1. La3Ir7Ge2 (R-3m): r²SCAN ε$_2$^inter(0.5 eV) 57, ε$_2$^inter(0.75 eV) 67, ε$_2$^inter(1 eV) 50, ε$_2$^inter(1.25 eV) 47, ε$_2$^inter(1.5 eV) 42, ε$_2$^inter(2 eV) 31
2. C$_5$H$_9$BCl$_3$CuNO$_3$ (Cc, #9): r2SCAN+rVV10 heat of formation -0.66 eV atom⁻¹
3. SmRh$_3$C (Pm-3m, #221): r²SCAN heat of formation -0.50 eV atom⁻¹
4. C$_7$H$_6$BrCl (Pna2$_1$, #33): r2SCAN+rVV10 conduction-band effective mass along a 2.1 m_e, electron effective mass along the c axis 12 m_e